adsorbate-free Mo(110), surface Mo atom (bonded to 10 Mo, and to W of the adsorbate; level with the adsorbate-free surface's top heavy atom) beside reacted W(NtBu)2(NMe2)2 (split into C10H24N3W (on Mo) and C2H6N (on Mo)), adsorbed at an areal density of 0.65/nm²
functional: r2SCAN ΔSCF on r2SCAN+rVV10 geometries
remark: its lab check passed, but had no case like this; other products may be lower
BE(Mo 3d5/2) relative to the Fermi edge with single-line experimental calibration: 227.59 eV
EB(Mo 3d5/2) − EB(substrate Mo 3d5/2): -0.30 eV
initial-state contribution to the Mo 3d5/2 core-level shift relative to the substrate peak: -0.33 eV
final-state contribution to the Mo 3d5/2 core-level shift relative to the substrate peak: 0.03 eV

bare hexagonal La2O3(0001), Mo atom (bonded to 6 C) of intact adsorbed Mo(CO)6, coverage 0.83 per nm²
functional: HSE06 ΔSCF on r2SCAN+rVV10 geometries
remark: its lab check passed, but had no case like this; its calibration, in a metal, may not carry over; a bond of the surface opens; a little less sure, as it converged slowly; less sure for a transition metal in a compound
binding energy Eb of the molybdenum 3d5/2 level with respect to the vacuum level of the surface without adsorbates (calibrated to one measured line): 232.77 eV

clean InAs(110), Mo atom (in ClMoO2; bonded to 2 O and Cl, and to As of the surface) of the adsorbed product of the step MoO2Cl2 → MoO2Cl* + Cl*, adsorbed at an areal density of 0.64/nm²
functional: PBEsol ΔSCF on r2SCAN+rVV10 geometries
remark: its lab check passed, but had no case like this; its calibration, in a metal, may not carry over; the product may have lower forms; less sure, as electrons probably drifted into a level that the hole pulls down; functionals disagree widely; less sure for a transition metal in a compound
binding energy Eb of the molybdenum 3d5/2 level with respect to the vacuum level of the surface without adsorbates (calibrated to one measured line): 235.18 eV

adsorbate-free Ti(0001), Mo atom (in Cl4Mo; bonded to 4 Cl, and to 3 Ti of the surface) of the adsorbed product of the step MoCl5 → MoCl4* + Cl*, adsorbed at an areal density of 0.84/nm²
functional: RPBE ΔSCF on r2SCAN+rVV10 geometries
remark: its lab check passed, but had no case like this; its calibration, in a metal, may not carry over; the product may have lower forms; less sure for a transition metal in a compound
BE(Mo 3d5/2) relative to the Fermi edge with single-line experimental calibration: 227.35 eV

(10-10) surface of AlN with one OH group bound to each outermost aluminum atom and one hydrogen atom to each outermost nitrogen atom, Mo atom (bonded to 2 O and 2 Cl, and to 2 O of the surface) of intact adsorbed MoO2Cl2, adsorbed at an areal density of 1.08/nm²
functional: PBEsol ΔSCF on r2SCAN+rVV10 geometries
remark: its lab check passed, but had no case like this; the surface is metastable, as it has a lower form; its calibration, in a metal, may not carry over; less sure, as electrons probably drifted into a level that the hole pulls down; functionals disagree widely; less sure for a transition metal in a compound
binding energy Eb of the molybdenum 3d5/2 level with respect to the vacuum level of the surface without adsorbates (calibrated to one measured line): 236.81 eV